Computed values

Q: What does PBEsol+D3(BJ) give for BaCaS2 (R-3m)?
A: The ΔE_f is -2.30 eV per atom.

Task: estimate the PBEsol result for NaSeO4 (P-1).
Answer: K_0 28 GPa

Q: What does r²SCAN give for tetragonal scheelite bismuth vanadate (I4_1/a)?
A: The ΔE_f is -2.12 eV per atom.

Task: estimate the HISS result for GaAl4P2As3 (I-4m2) (-1.5% uniaxial strain along [110]).
Answer: computed band-gap energy 2.30 eV

Task: estimate the PBEsol result for SnPbS2 (R-3m).
Answer: lowest optical phonon frequency at Γ (imaginary shown as negative) 46.00 cm⁻¹

Task: estimate the WC result for Ba2HfSe4 (I4/mmm).
Answer: atomic volume 30.3 A^3/atom

Task: estimate the TPSS result for CsRbK2Cl4 (P2/m) (remark: doubtful: it includes the strain energy of another functional's geometry).
Answer: ΔE_f -1.99 eV per atom

Task: estimate the HSEsol result for MoCoRh5Ge (Pmmm).
Answer: computed band-gap energy 0.00 eV

Q: What does r²SCAN give for Zn6S5Se (P3m1)?
A: The a-axis lattice constant is 3.841 angstrom, the unit cell dimension c is 18.86 angstrom, the theoretical density is 4.352 g/cm3 and the ⟨d_NN⟩ is 2.341 angstrom.

Q: What does r²SCAN+rVV10 give for Nb4Mo (I4/m)?
A: The electronic density of states near the Fermi level (within about 0.2 eV) is 1.117 states/eV per atom.

Task: estimate the rVV10 result for TiSe2Br2 (C2/m).
Answer: effective mass of electrons 1.09 m_0

Q: What does PBEsol give for LiVPtZn (F-43m) (remark: without LO-TO splitting)?
A: The highest optical phonon frequency at Γ is 435 cm⁻¹.

Q: What does r²SCAN give for MoRh6Sn (P4/mmm)?
A: The ab-plane electron-phonon resistivity at 300 K is 16.08 micro-ohm cm, the phonon contribution to the c-axis resistivity at 300 K is 19.68 micro-ohm cm, the electron-phonon coupling constant λ is 0.363 and the 300 K electron mean free path is 6.352 nm.

Q: What does r²SCAN give for In6P3AsSb2 (P3m1)?
A: The a-axis lattice constant is 4.349 angstrom, the unit cell dimension c is 21.41 angstrom, the theoretical density is 5.210 g/cm3, the ⟨d_NN⟩ is 2.615 angstrom, the minimum distance from In to its nearest neighbors is 2.551 angstrom and the longest In–X distance (X = first-shell neighbor) is 2.830 angstrom.

Task: estimate the PBEsol0 result for InMnGaF6 (P312) (ε_biax = +1.5% in the (0001) plane).
Answer: computed band-gap energy 5.07 eV

Q: What does PBEsol give for RbCd4P2Bi (R-3m)?
A: The ΔE_f is -0.13 eV per atom.